Simulation summary

(101) tetragonal Nb2Rh surface (I4/mcm, tetragonal), film thickness 4.0 Å; DFT-PBEsol; work function: 4.23 eV
(101) tetragonal Ag2Cu3 surface (P4/nmm, tetragonal), film thickness 11.3 Å; DFT-HSE06; work function: 4.16 eV
(100) tetragonal Au5Ag2Cu surface (I4/mmm, tetragonal), film thickness 6.0 Å; DFT-r2SCAN; work function: 4.78 eV
(110) orthorhombic La4SbSe2S surface (Imma, orthorhombic), film thickness 15.2 Å; DFT-r2SCAN; work function: 2.65 eV
(100) tetragonal CrCoPt2 surface (I4/mmm, tetragonal), film thickness 5.6 Å; DFT (LDA) (remark: not the ground state); work function: 5.16 eV
(110) orthorhombic Cu2HgGeSe2Te2 surface (Fmm2, orthorhombic), film thickness 14.9 Å; DFT-PBEsol; work function: 4.68 eV
(100) orthorhombic ScZnSn surface (Pnma, orthorhombic), film thickness 13.3 Å; DFT-HSE06; work function: 4.34 eV
RhAsS (Pmn21), (100) surface, 9.1 Å film; SOGGA; work function: 4.98 eV